{"compound": "bare (111)-oriented iridium surface", "system": "surface Ir atom (bonded to 9 Ir, and to N of the adsorbate; 0.1 Å above the adsorbate-free surface's top heavy atom; one of 3 alike) beside the adsorbed product of the step Ti(NMe2)3* → Ti(NMe2)2* + NMe2* (earlier: Ti(NMe2)4 dissociates at its bond to NMe2), coverage 0.98 per nm²", "method": "PBEsol ΔSCF on r²SCAN+rVV10 geometries", "remark": "its lab check passed, but had no case like this; the product may have lower forms", "Ir 4f7/2 binding energy (referenced to the Fermi level, calibrated to one measured line) [eV]": 60.71, "Ir 4f7/2 chemical shift referenced to the substrate's own Ir 4f7/2 line [eV]": -0.10}